Computed values

According to PBEsol, HfZr2VN4 [Pmm2, #25] (ferromagnetic) (remark: doubtful: it includes the strain energy of another functional's geometry) has an energy of formation of -1.68 eV per atom.
At the PET-MAD-S 1.6+D3(BJ) (machine-learned potential) level, GaAl4P5 [Imm2] shows an energy of formation of -0.68 eV per atom.
At the SevenNet-0 (machine-learned potential) level, Ag3IBr2 [P-3m1] shows an energy of formation of -0.38 eV per atom.
At the PBEsol level, ordered Mo0.5W0.5N [P4/mmm, #123] shows an energy of formation of -0.08 eV per atom.
At the MACE-MPA-0+D3(BJ) (machine-learned potential) level, HfZrS3Se [P3m1] shows an energy of formation of -1.60 eV per atom.
At the PBEsol level, Cr2WMoN4 [P3m1, #156] (remark: doubtful) shows an energy of formation of -0.62 eV per atom.
According to PBEsol, SnPb3SSe2Te [Fmm2, #42] has an energy of formation of -0.45 eV per atom.
According to PBE+D3(BJ), ordered HfSe0.75S1.25 [Cm, #8] has an energy of formation of -1.56 eV per atom.
According to PBEsol+SOC, Sn2CGe [P-4m2, #115] (remark: doubtful: it includes the strain energy of another functional's geometry) has an energy of formation of 0.63 eV per atom.
At the PBE+D3(BJ) level, InBAs2 [R3, #146] shows an energy of formation of 0.39 eV per atom.
At the r²SCAN level, TaNbBi2O10 [Pm, #6] shows an energy of formation of -1.79 eV per atom.
At the r²SCAN level, Cs2AgTaS4 [Fddd, #70] shows an energy of formation of -1.28 eV per atom.
At the MACE-MPA-0 (machine-learned potential) level, HfSi2O6 [C2] shows an energy of formation of -3.13 eV per atom.
At the PBEsol level, GeGaInTe4 [I-4m2, #119] shows an energy of formation of -0.08 eV per atom.
According to MACE-MPA-0 (machine-learned potential), AlTaO4 [I41/amd, #141] has an energy of formation of -3.00 eV per atom.
At the LDA level, zircon-type YAsO4 [I41/amd] shows an energy of formation of -2.60 eV per atom.
At the PBE+D3(BJ) level, zinc-blende GaAs [F-43m] shows an energy of formation of -0.31 eV per atom. When it is measured, the formation enthalpy is -0.369 eV/atom (298 K).
At the r²SCAN level, TiNbN2 [Pmm2] shows an energy of formation of -1.47 eV per atom.
According to LDA, NiVS4 [P-6m2, #187] (remark: doubtful: it includes the strain energy of another functional's geometry) has an energy of formation of -0.69 eV per atom.
According to r²SCAN+rVV10, SnPtS4 [P-3m1] (remark: doubtful: it includes the strain energy of another functional's geometry) has an energy of formation of -0.54 eV per atom.
According to PBE, NaSbTe2 [R-3m, #166] (remark: doubtful: it includes the strain energy of another functional's geometry) has an energy of formation of -0.44 eV per atom.
At the PBEsol level, ZrSi2Ge3 [Cm, #8] shows an energy of formation of -0.03 eV per atom.
According to MS2, WAsBr [P-6m2, #187] (remark: doubtful: it includes the strain energy of another functional's geometry) has an energy of formation of 0.18 eV per atom.
At the PBE level, TiSiC2 [R3m, #160] shows an energy of formation of -0.12 eV per atom.
At the r²SCAN level, CuPt-ordered InAs0.5Sb0.5 [R3m, #160] (remark: doubtful: it includes the strain energy of another functional's geometry) shows an energy of formation of -0.30 eV per atom.
At the PET-OMat-S (machine-learned potential) level, ordered Zr0.2Ti0.8N [R-3m, #166] shows an energy of formation of -1.76 eV per atom.
According to PBE+D2, AsPSeTe2 [R3m, #160] (remark: doubtful: it includes the strain energy of another functional's geometry) has an energy of formation of 0.01 eV per atom.
At the rSCAN level, ZrSn2HfO8 [I-4, #82] (remark: doubtful: it includes the strain energy of another functional's geometry) shows an energy of formation of -2.76 eV per atom.
According to PBE, Sc2InAlN4 [R3m] (remark: doubtful: it includes the strain energy of another functional's geometry) has an energy of formation of -1.14 eV per atom.
According to PBEsol, YSc2In2N5 [Cmcm, #63] (remark: doubtful: it includes the strain energy of another functional's geometry) has an energy of formation of -1.07 eV per atom.
According to SevenNet-l3i5 (machine-learned potential), Ag2ClF [P4/mmm] has an energy of formation of -0.70 eV per atom.
At the PBEsol level, Pt3Ni4 [C2/m, #12] (ferromagnetic) (remark: doubtful: it includes the strain energy of another functional's geometry) shows an energy of formation of 0.00 eV per atom.